Calculated properties

Calculations on the point defect Nb_Zr in Br6Tl2Zr (R-3) (1 in 4) with PBEsol yield a net spin magnetization integrated over the cell of 1 Bohr magnetons and a maximum site-projected spin moment of 0.974 Bohr magnetons.
Calculations on Y3Ge2Si2 (C2/m) with vdW-DF3-opt1 (remark: doubtful: it includes the strain energy of another functional's geometry) yield an E_f of -0.82 eV per atom.
Calculations on a (11-20)-oriented surface of NbNiP2 (P63/mmc) (8.4 Å film) with HSE12 yield a computed energy band gap of 0.00 eV.
Calculations on NiPt2Ta (F222) with HSE06 yield a computed energy band gap of 0.00 eV.
With r2SCAN+SOC, we obtain for vanadium at the zirconium position (8-fold site) in Ga3Zr5 (P63/mcm) (1 in 20) a DOS within ~0.4 eV of EF of 0.899 states/eV per atom.
With r²SCAN, we obtain for Al3Ga2Mg2 (C2/m) an a-axis length of 9.511 angstrom, a b-axis length of 4.019 angstrom, a c-axis lattice parameter of 6.678 angstrom, a mass density of 3.512 g cm⁻³, an average nearest-neighbor distance of 2.625 angstrom and a cell angle beta (conventional cell) of 94.74 deg.
With r2SCAN+D3(BJ), we obtain for RhS8Sb3 (R-3m) an a-axis length of 7.232 angstrom, a c-axis lattice parameter of 17.29 angstrom, a mass density of 4.611 g cm⁻³, an average nearest-neighbor distance of 2.477 angstrom and an average distance d_avg from S to the 3 nearest atoms of 2.542 angstrom.
Calculations on ordered Ba2NBr0.25Cl0.25I0.5 (P2/m) with HSE06 yield a mass density of 5.261 g cm⁻³, an average nearest-neighbor distance of 2.970 angstrom, an a-axis length of 7.196 angstrom, a b-axis length of 4.156 angstrom, a c-axis lattice parameter of 16.26 angstrom and a cell angle beta (conventional cell) of 98.45 deg.